Computed values

Co incorporated on the B sublattice in BN (space group F4̄3m, no. 216) (charge -1, spin 3/2, about Td symmetry, nucleus: B with 4 N at 1.56 to 1.57 Å, 3.61 Å from the atom with the most spin, mean of 6 alike) was studied in r²SCAN on HSE06 geometries (remark: in a test radical the isotropic part was over 25% off the all-electron value), where its ¹¹B isotropic HFCC equals -0.14 MHz and its ¹¹B anisotropic hyperfine constant b (A∥ = a + 2b) equals 0.51 MHz.